Simulation summary

[r²SCAN] cubic Ag2 In1 Ti1(1 1 1) surface (Fm-3m): WF = 4.53 eV
[r²SCAN] monoclinic Rh1 S5 Y6(1 0 -1) surface (C2/m): WF = 2.85 eV
[r²SCAN] tetragonal Co1 Zr2(1 0 1) surface (I4/mcm): WF = 3.68 eV
[r²SCAN+rVV10] hexagonal Hf5 Sb3 Zn1(10-10) surface (P6_3/mcm): WF = 4.26 eV
[GGA-PBEsol] AlB2-type MgB2(10-12) surface (P6/mmm): WF = 3.56 eV
[r²SCAN] tetragonal Mg2 Mn1 Pd6(0 0 1) surface (P4_2/mnm): WF = 4.34 eV
[r²SCAN] cubic Ag1 Cu4 Zr1(1 0 0) surface (F-43m): WF = 4.47 eV
[r²SCAN] monoclinic Ca2 Pd2 Sn1(1 1 0) surface (C2/c): WF = 2.41 eV